Computed values

SCAN gives Rb$_{2}$CdHfS$_{4}$ in P-6m2 (in the unit cell of Rb$_{2}$CdHfSe$_{4}$) a calculated energy band gap of 0.00 eV.
DFT-HSE06 predicts that La$_{2}$I$_{3}$Br$_{3}$ in P-6 (ε$_{biax}$ = -3% in the (11-20) plane) has a calculated energy band gap of 3.52 eV.
DFT (LDA) gives Fe$_{2}$PBr in R-3m a calculated energy band gap of 0.00 eV.
DFT-PBE predicts that Y$_{2}$GaSn$_{2}$Sb in Amm2 has a calculated energy band gap of 0.00 eV.